Computed values

## adsorbate-free monoclinic HfO2(-111) surface, ordered monolayer of the carboxylic acid C13H23F3O2 (R-COOH → RCOO* + H*, R = 12,12,12-trifluorododecyl, H* on a surface anion)
optB88-vdW on rev-vdW-DF2 geometries results
remark: not checked against measurements; a small difference, which magnifies errors
reaction energy per additional molecule as coverage goes from 2.29 to 4.58 nm⁻² (negative if favourable): -2.7 eV